At the r²SCAN ΔSCF on r²SCAN+rVV10 geometries level, a surface Pd atom (bonded to 9 Pd, and to F of the adsorbate; level with the adsorbate-free surface's top heavy atom; one of 3 alike) beside reacted NF3 (split into F2N (on Pd) and F (on Pd)) on adsorbate-free Pd(111) (at a coverage of 0.95/nm²) (remark: its lab check passed, but had no case like this; other products may be lower) shows a BE(Pd 3d5/2) relative to the Fermi edge with single-line experimental calibration of 334.86 eV, a Pd 3d5/2 chemical shift referenced to the substrate's own Pd 3d5/2 line of -0.23 eV, a Pd 3d5/2 BE shift from the substrate line (initial-state part only) of -0.23 eV and a final-state contribution to the Pd 3d5/2 core-level shift relative to the substrate peak of 0.00 eV.